DFT results

## La2O3 (space group C2/m), under -1% of biaxial strain in the (11-20) plane
rSCAN results
theoretical widest band gap in the vicinity of the Fermi level: 4.196 eV
theoretical energy gap between occupied and unoccupied states: 4.196 eV
experiment: unstrained La2O3 (P-3m1): band gap 6.0 eV (indirect, approximate)

## TaNb3O10 (space group P1), F substituting for O (site 2 of 10), 1 in 20
MS-PBEl results
theoretical widest band gap in the vicinity of the Fermi level: 2.142 eV
theoretical energy gap between occupied and unoccupied states: 0.000 eV

## Tl2O (space group R-3m), neutral Tl vacancy (site 2 of 2), 24-atom cell
mTASK results
theoretical widest band gap in the vicinity of the Fermi level: 0.891 eV
theoretical energy gap between occupied and unoccupied states: 0.404 eV

## In2Sn3S7 (space group P21/m)
optPBE-vdW results
theoretical widest band gap in the vicinity of the Fermi level: 0.543 eV
theoretical energy gap between occupied and unoccupied states: 0.543 eV

## Ba4O3 (space group P-43m)
HSE06 hybrid DFT results
theoretical widest band gap in the vicinity of the Fermi level: 1.696 eV
theoretical energy gap between occupied and unoccupied states: 0.441 eV

## HgZn2Te3 (space group Pm)
HSE06 hybrid DFT results
theoretical widest band gap in the vicinity of the Fermi level: 1.226 eV
theoretical energy gap between occupied and unoccupied states: 1.226 eV

## Cs4Fe4TeI15 (space group P1)
HSE06 hybrid DFT results
remark: not the ground state
theoretical widest band gap in the vicinity of the Fermi level: 0.932 eV
theoretical energy gap between occupied and unoccupied states: 0.932 eV
maximum site-projected spin moment: 3.899 Bohr magnetons

## Mo2RuSe4 (space group P-1), molybdenum-site rhenium (site 1 of 2), sublattice concentration 1/8
HSE06 hybrid DFT results
theoretical widest band gap in the vicinity of the Fermi level: 0.777 eV
theoretical energy gap between occupied and unoccupied states: 0.000 eV
experiment: undoped Mo2RuSe4 (Chevrel phase, R-3): band gap 1.3 eV

## SiO2 (space group Im-3m), neutral oxygen vacancy defect (site 1 of 2), 24-site supercell
HSE06 hybrid DFT results
theoretical widest band gap in the vicinity of the Fermi level: 6.664 eV
theoretical energy gap between occupied and unoccupied states: 6.664 eV
experiment: undoped SiO2 (phase not stated): band gap 8.8 eV

## ZrSi2C3 (space group Pmm2), neutral carbon vacancy defect (site 3 of 4), 48-site supercell
HISS results
theoretical widest band gap in the vicinity of the Fermi level: 0.891 eV
theoretical energy gap between occupied and unoccupied states: 0.891 eV

## InGa2Al3N6 (space group P31m), gallium-site germanium, sublattice concentration 1/6
DFT-LDA results
theoretical widest band gap in the vicinity of the Fermi level: 2.123 eV
theoretical energy gap between occupied and unoccupied states: 0.000 eV

## ordered Mg0.4Cd0.6S0.2Se0.8 (space group Imm2), neutral cadmium vacancy defect (next to 1 S and 3 Se), 30-site supercell
LC-ωPBE results
remark: doubtful: the moment doesn't fit the electron count, so bands are partly filled on this k-mesh
theoretical widest band gap in the vicinity of the Fermi level: 1.655 eV
theoretical energy gap between occupied and unoccupied states: 0.000 eV
M_tot per cell: 1 Bohr magnetons
maximum site-projected spin moment: 0.518 Bohr magnetons